According to transition-state theory on optB88-vdW//r2SCAN+rVV10 (no better than guessing on published processes), the initial uptake of (1-ethyl-1,4-cyclohexadiene)(ethylbenzene)ruthenium after the inhibitor trimethoxy(propyl)silane (100 Pa; a layer with a one-molecule gap in each cell wherever it stays) on Ru(0001) (clean) vs. a-SiO<sub>2</sub> (4.1 OH nm⁻²) (precursor at 10 Pa) (remark: r2SCAN+rVV10 missed its lab check on sticking probabilities; first steps on ideal surfaces, not a film's selectivity; one patch of a glass that a learned potential made; the limits are for a further step that takes 1 s or no time; the reference surface relaxed to a lower form; the slab has a lower form; this approach missed its lab check on selectivity; uptake on Ru(0001) may be too high; uptake on SiO2 is rough) has a lower bound on log10 of the ratio of uptake rates, Ru(0001) to SiO<sub>2</sub>, at 250 °C of 16.1, a lower bound on log10 of the ratio of uptake rates, Ru(0001) to SiO<sub>2</sub>, at 350 °C of 14.5, a maximum log10 ratio of uptake rates, Ru(0001) over SiO<sub>2</sub>, at 250 °C (upper bound) of 17.7 and a maximum log10 ratio of uptake rates, Ru(0001) over SiO<sub>2</sub>, at 350 °C (upper bound) of 18.1.